ωB97X-D3(BJ) gives the gas-phase protolysis Sc(MeCp)3 + CH3OH → Sc(CH3O)(MeCp)2 + MeCpH (MeCpH: 1-methylcyclopentadiene) a Sc-O distance (new bond in the first product) of 1.90 Å, a Sc-O Mayer bond order (new bond in the first product) of 0.88, a Hirshfeld charge on the Sc in the first product of 0.48 e, a H-C distance (new bond in the second product) of 1.11 Å and a H-C Mayer bond order (new bond in the second product) of 0.92.